At the transition-state theory on r2SCAN+rVV10 level, the reaction Sn-O-H* + HfCl4 → Sn-O-HfCl3* + HCl (next cycle's ligand exchange; following O-H* + SnCl4 → O-SnCl3* + HCl and then O-SnCl3* + H2O → O-SnCl2(OH)* + HCl and then O-SnCl2(OH)* + H2O → O-SnCl(OH)2* + HCl and then O-SnCl(OH)2* + H2O → O-Sn(OH)3* + HCl; the grafted Sn is bonded to one O and one OH of the surface) on α-cristobalite SiO<sub>2</sub>(101) with single silanols (one OH per surface Si) at 4.9 per nm² (1.63 nm² cell) (remark: this method missed its lab check on barriers; a lower path may exist; the products lie above the transition state; the starting surface has a lower form) shows a log10(k/s⁻¹) from the adsorbed state at 100 °C of -0.6, a log10(k/s⁻¹) from the adsorbed state at 200 °C of 2.4, a log10(k/s⁻¹) from the adsorbed state at 300 °C of 4.3 and a log10(k/s⁻¹) from the adsorbed state at 400 °C of 5.7.

According to transition-state theory on HSE06-D3(BJ)//r2SCAN+rVV10, the reaction SnCl2(g) + H* → SnHCl2* (insertion in a surface bond) at a surface Si atom on hydrogen-passivated silicon (111) surface (1.15 nm² cell) (remark: not checked against measurements) has a log10(k/s⁻¹) from the adsorbed state at 800 °C of 5.4 and a log10(k/s⁻¹) from the adsorbed state at 1000 °C of 6.5.

At the transition-state theory on RPBE//r2SCAN+rVV10 level, the etch step (*N)2(*NH)SiF + HF(g) + HF(g) → (*N)2SiF2···*NH2 + HF(g) (HF adding across the Si-N back bond (to *NH), with a second HF as the proton's relay) on (0001)-oriented β-Si<sub>3</sub>N<sub>4</sub> covered by OH and NH species at respective areal densities of 6.0 and 6.0 per nm² (1.50 nm² cell) (remark: r2SCAN+rVV10 missed its lab check on barriers; a higher saddle may lie on the way; the products lie above the transition state; the surface is metastable, as it has a lower form) shows a log10(k/s⁻¹) for barrier crossing from the adsorbed state at 25 °C of -5.5, a log10(k/s⁻¹) for barrier crossing from the adsorbed state at 250 °C of 1.9 and a log10(k/s⁻¹) for barrier crossing from the adsorbed state at 600 °C of 5.8.